Simulation summary

1. additional S atom in a-TiSi, mean of the model structures: r²SCAN (remark: not checked against measurements; a site's energy may be too low, if the glass itself settled; a most stable site has a host atom moved to another place, and a lower one may have been missed; a learned potential made the glass) zero-point correction to the solution energy at the most stable site (from triplet S2 gas) 0.04 eV